Calculated properties

PBEsol+SOC gives a (010) slab of Fe4ZnGa (C2/m, #12) (4.0 Å thin film) a WF of 4.66 eV.